Calculated properties

When Ga2InSb3 (I-4m2) is calculated with PET-MAD-S 1.6 (machine-learned potential), the shear modulus (VRH average) is 25.45 GPa, the Young's modulus (Voigt–Reuss–Hill average) is 64.33 GPa, the elastic stiffness coefficient c11 is 83.73 GPa, the elastic stiffness coefficient c12 is 17.66 GPa, the elastic stiffness coefficient c13 is 34.35 GPa and the elastic stiffness coefficient c33 is 68.37 GPa. We ran PET-OMAD-S (machine-learned potential) on Al2GaPAs2 (Cm) and found that its shear modulus (VRH average) is 37.79 GPa, its Young's modulus (Voigt–Reuss–Hill average) is 96.26 GPa, its ν_VRH is 0.274 and its estimated Vickers hardness (empirical correlation) is 5.706 GPa. We ran PET-OMAD-S (machine-learned potential) on HfZrN2 (I41/amd) and found that its shear modulus (VRH average) is 145.7 GPa, its Young's modulus (Voigt–Reuss–Hill average) is 367.1 GPa, its elastic stiffness coefficient c11 is 560.4 GPa, its elastic stiffness coefficient c12 is 101.7 GPa, its elastic stiffness coefficient c13 is 102.0 GPa and its elastic stiffness coefficient c33 is 561.6 GPa. We ran PET-OMat-S (machine-learned potential) on InCuNi2 (P-6m2) and found that its shear modulus (VRH average) is 41.45 GPa, its Young's modulus (Voigt–Reuss–Hill average) is 111.1 GPa, its elastic stiffness coefficient c11 is 175.1 GPa, its elastic stiffness coefficient c12 is 99.34 GPa, its elastic stiffness coefficient c13 is 70.10 GPa and its elastic stiffness coefficient c33 is 216.6 GPa. We ran MACE-MPA-0 (machine-learned potential) on PbTiK8O8 (P1) and found that its shear modulus (VRH average) is 14.13 GPa, its Young's modulus (Voigt–Reuss–Hill average) is 37.23 GPa, its maximum zone-centre vibrational frequency of the computational cell is 665.3 cm⁻¹, its mixing enthalpy with respect to P-1 K4PbO4 and P-1 K4TiO4 is 3.065 meV/atom, its ν_VRH is 0.317 and its longitudinal wave velocity of the polycrystalline aggregate is 4.130 km/s. We ran MACE-MPA-0+D3(BJ) (machine-learned potential) on TiGeSi2N4O2 (P1) and found that its shear modulus (VRH average) is 47.20 GPa, its Young's modulus (Voigt–Reuss–Hill average) is 110.4 GPa, its maximum zone-centre vibrational frequency of the computational cell is 867.2 cm⁻¹, its mixing enthalpy with respect to Cc GeSiN2O and Cc TiSiN2O is 24.97 meV/atom, its ν_VRH is 0.170 and its longitudinal wave velocity of the polycrystalline aggregate is 5.952 km/s. When Al3CuPt (P3m1) is calculated with PET-MAD-S 1.6 (machine-learned potential), the shear modulus (VRH average) is 81.09 GPa, the Young's modulus (Voigt–Reuss–Hill average) is 200.1 GPa, the elastic stiffness coefficient c11 is 227.4 GPa, the elastic stiffness coefficient c12 is 71.47 GPa, the elastic stiffness coefficient c13 is 56.30 GPa and the elastic stiffness coefficient c33 is 310.0 GPa. We ran DFT-PBE on ordered Na1.75Li0.25Se (P-43m) and found that its shear modulus (VRH average) is 13.97 GPa, its Young's modulus (Voigt–Reuss–Hill average) is 35.29 GPa, its maximum zone-centre vibrational frequency of the computational cell is 253.6 cm⁻¹, its mixing enthalpy with respect to Fm-3m Li2Se and Fm-3m Na2Se is 19.77 meV/atom, its ν_VRH is 0.263 and its longitudinal wave velocity of the polycrystalline aggregate is 4.087 km/s. We ran MACE-MPA-0 (machine-learned potential) on Al3CuHf2 (Cm) and found that its shear modulus (VRH average) is 62.80 GPa and its Young's modulus (Voigt–Reuss–Hill average) is 160.7 GPa. When SnSi2CGe2 (Imm2) is calculated with PET-OMAD-S (machine-learned potential), the shear modulus (VRH average) is 37.93 GPa and the Young's modulus (Voigt–Reuss–Hill average) is 99.85 GPa. We ran DFT-PBEsol on wurtzite AlAs (P63mc) and found that its shear modulus (VRH average) is 37.84 GPa, its Young's modulus (Voigt–Reuss–Hill average) is 96.67 GPa, its elastic stiffness coefficient c11 is 128.1 GPa, its elastic stiffness coefficient c12 is 50.60 GPa, its elastic stiffness coefficient c13 is 36.83 GPa and its elastic stiffness coefficient c33 is 146.6 GPa. Measurements on AlAs (F-43m) find a shear modulus of 42.4 GPa and a Young's modulus of 116 GPa. We ran GFN1-xTB (tight binding) on Ga2InP2As (Imm2) and found that its shear modulus (VRH average) is 32.28 GPa and its Young's modulus (Voigt–Reuss–Hill average) is 83.68 GPa. When Zn4Cd3MgO8 (P3m1) is calculated with MACE-MPA-0 (machine-learned potential), the shear modulus (VRH average) is 29.12 GPa, the Young's modulus (Voigt–Reuss–Hill average) is 80.06 GPa, the elastic stiffness coefficient c11 is 145.1 GPa, the elastic stiffness coefficient c12 is 86.00 GPa, the elastic stiffness coefficient c13 is 81.56 GPa and the elastic stiffness coefficient c33 is 169.4 GPa. When Y2TaSbO8 (P2) is calculated with MACE-MPA-0+D3(BJ) (machine-learned potential), the shear modulus (VRH average) is 65.85 GPa, the Young's modulus (Voigt–Reuss–Hill average) is 168.9 GPa, the maximum zone-centre vibrational frequency of the computational cell is 781.3 cm⁻¹, the mixing enthalpy with respect to P2/c YTaO4 and P2/c YSbO4 is 4.058 meV/atom, the ν_VRH is 0.282 and the longitudinal wave velocity of the polycrystalline aggregate is 5.708 km/s. We ran PET-OMat-S (machine-learned potential) on Li4AgNa3Se4 (P-43m) and found that its shear modulus (VRH average) is 10.86 GPa, its Young's modulus (Voigt–Reuss–Hill average) is 29.27 GPa, its maximum zone-centre vibrational frequency of the computational cell is 308.9 cm⁻¹ and its mixing enthalpy with respect to F-43m NaLiSe and F-43m AgLiSe is 4.935 meV/atom. When InCu2LaO4 (C2/m) is calculated with DFT-PBE, the shear modulus (VRH average) is 26.08 GPa, the Young's modulus (Voigt–Reuss–Hill average) is 72.24 GPa, the ν_VRH is 0.385, the longitudinal wave velocity of the polycrystalline aggregate is 4.971 km/s and the speed of sound (shear waves, polycrystal) is 2.151 km/s. We ran PET-OMat-S (machine-learned potential) on ZrHfBa2O6 (P4/mmm) and found that its shear modulus (VRH average) is 95.85 GPa, its Young's modulus (Voigt–Reuss–Hill average) is 238.2 GPa, its elastic stiffness coefficient c11 is 279.3 GPa, its elastic stiffness coefficient c12 is 101.1 GPa, its elastic stiffness coefficient c13 is 82.75 GPa and its elastic stiffness coefficient c33 is 297.6 GPa. When α-GaLiO2 is calculated with DFT-PBE, the shear modulus (VRH average) is 72.49 GPa, the Young's modulus (Voigt–Reuss–Hill average) is 182.0 GPa, the elastic stiffness coefficient c11 is 311.9 GPa, the elastic stiffness coefficient c12 is 92.29 GPa, the elastic stiffness coefficient c13 is 36.25 GPa and the elastic stiffness coefficient c33 is 203.9 GPa. We ran SevenNet-0 (machine-learned potential) on ZrHf2Si3O12 (P1) and found that its shear modulus (VRH average) is 24.71 GPa, its Young's modulus (Voigt–Reuss–Hill average) is 63.31 GPa, its maximum zone-centre vibrational frequency of the computational cell is 1050 cm⁻¹, its mixing enthalpy with respect to P2 HfSiO4 and P2 ZrSiO4 is -0.659 meV/atom, its ν_VRH is 0.281 and its longitudinal wave velocity of the polycrystalline aggregate is 4.446 km/s. We ran PET-OMat-S (machine-learned potential) on NiTi3O6 (R3) and found that its shear modulus (VRH average) is 69.75 GPa, its Young's modulus (Voigt–Reuss–Hill average) is 187.3 GPa, its elastic stiffness coefficient c11 is 303.9 GPa, its elastic stiffness coefficient c12 is 154.2 GPa, its elastic stiffness coefficient c13 is 148.5 GPa and its elastic stiffness coefficient c33 is 275.3 GPa. When ordered PdTe0.75S1.25 (R3) is calculated with PET-OMat-S (machine-learned potential), the shear modulus (VRH average) is 18.92 GPa, the Young's modulus (Voigt–Reuss–Hill average) is 52.61 GPa and the maximum zone-centre vibrational frequency of the computational cell is 272.5 cm⁻¹. When SnTiSi8C10 (R3m) is calculated with GFN1-xTB (tight binding), the shear modulus (VRH average) is 109.7 GPa, the Young's modulus (Voigt–Reuss–Hill average) is 277.1 GPa, the elastic stiffness coefficient c11 is 382.9 GPa, the elastic stiffness coefficient c12 is 128.5 GPa, the elastic stiffness coefficient c13 is 88.31 GPa and the elastic stiffness coefficient c33 is 382.5 GPa. When Ba2SrSn3O9 (P-3m1) is calculated with rigid-ion Morse (force field), the shear modulus (VRH average) is 91.87 GPa, the Young's modulus (Voigt–Reuss–Hill average) is 229.9 GPa, the maximum zone-centre vibrational frequency of the computational cell is 808.4 cm⁻¹, the mixing enthalpy with respect to Pm-3m BaSnO3 and Pm-3m SrSnO3 is 1.451 meV/atom, the ν_VRH is 0.252 and the longitudinal wave velocity of the polycrystalline aggregate is 6.336 km/s. When ordered Sn0.25Si0.75C (R3m) is calculated with PET-OMAD-S (machine-learned potential), the shear modulus (VRH average) is 135.8 GPa, the Young's modulus (Voigt–Reuss–Hill average) is 327.5 GPa, the elastic stiffness coefficient c11 is 383.6 GPa, the elastic stiffness coefficient c12 is 90.99 GPa, the elastic stiffness coefficient c13 is 66.76 GPa and the elastic stiffness coefficient c33 is 454.4 GPa. When Ni2Pt3CoFe2 (Fmm2) is calculated with EAM (force field), the shear modulus (VRH average) is 48.27 GPa, the Young's modulus (Voigt–Reuss–Hill average) is 134.7 GPa, the maximum zone-centre vibrational frequency of the computational cell is 284.5 cm⁻¹ and the mixing enthalpy with respect to Pmm2 FePt2Ni and Pmm2 FeCo2Ni is -38.27 meV/atom. We ran PET-OMAD-S (machine-learned potential) on Ga2AlIn3N6 (Cm) and found that its shear modulus (VRH average) is 69.13 GPa, its Young's modulus (Voigt–Reuss–Hill average) is 180.1 GPa, its maximum zone-centre vibrational frequency of the computational cell is 689.9 cm⁻¹ and its mixing enthalpy with respect to R3m InGaN2 and R3m InAlN2 is -1.655 meV/atom. When Bi2Sb4Te9 (C2/m) is calculated with PET-OMat-S+D3(BJ) (machine-learned potential), the shear modulus (VRH average) is 16.27 GPa and the Young's modulus (Voigt–Reuss–Hill average) is 42.04 GPa. We ran rigid-ion Morse (force field) on SnSiGe2O8 (Pmmm) and found that its shear modulus (VRH average) is 134.8 GPa, its Young's modulus (Voigt–Reuss–Hill average) is 346.5 GPa, its maximum zone-centre vibrational frequency of the computational cell is 988.8 cm⁻¹ and its mixing enthalpy with respect to Pmmm SnSi3O8 and Pmmm SnGe3O8 is 18.72 meV/atom. We ran MACE-MPA-0+D3(BJ) (machine-learned potential) on ordered Sb2S1.5Te1.5 (Cm) and found that its shear modulus (VRH average) is 16.62 GPa and its Young's modulus (Voigt–Reuss–Hill average) is 44.30 GPa. We ran MACE-MPA-0 (machine-learned potential) on BiSbRuFeO6 (R3) and found that its shear modulus (VRH average) is 25.97 GPa, its Young's modulus (Voigt–Reuss–Hill average) is 70.75 GPa, its elastic stiffness coefficient c11 is 147.0 GPa, its elastic stiffness coefficient c12 is 108.0 GPa, its elastic stiffness coefficient c13 is 45.59 GPa and its elastic stiffness coefficient c33 is 111.6 GPa. When Nb2ScYO8 (P2) is calculated with SevenNet-0 (machine-learned potential), the shear modulus (VRH average) is 40.10 GPa, the Young's modulus (Voigt–Reuss–Hill average) is 109.0 GPa, the maximum zone-centre vibrational frequency of the computational cell is 770.0 cm⁻¹, the ν_VRH is 0.358, the longitudinal wave velocity of the polycrystalline aggregate is 6.098 km/s and the speed of sound (shear waves, polycrystal) is 2.864 km/s. When ZnSiPAs (Cc) is calculated with PET-OMat-S (machine-learned potential), the shear modulus (VRH average) is 48.57 GPa, the Young's modulus (Voigt–Reuss–Hill average) is 120.0 GPa, the ν_VRH is 0.235, the longitudinal wave velocity of the polycrystalline aggregate is 5.925 km/s, the speed of sound (shear waves, polycrystal) is 3.486 km/s and the elastic Debye temperature θD is 418.9 K.